Simulation summary

Compound  Symmetry  System  Method  Result
(001)-oriented NbIr surface  No. 11  14.6 Å thin film  r2SCAN  mean density of states in a window of roughly ±0.2 eV centred on EF 0.691 states/eV per atom
CaAuAs  P63mc  (11-20) surface, 11.0 Å film  HISS  electron affinity (EA) 3.01 eV
Rb5CoTeO2  P4/mmm  neutral Rb vacancy (10-fold site), 36-atom cell  PBEsol  theoretical largest energy gap near the Fermi level 0.828 eV; theoretical HOMO-LUMO gap 0.000 eV
InGaAl2N4  No. 38  O dopant on a N site (O(N)) (next to 2 Al and 2 Ga), sublattice concentration 1/32  PBEsol  energy of substitution -1.21 eV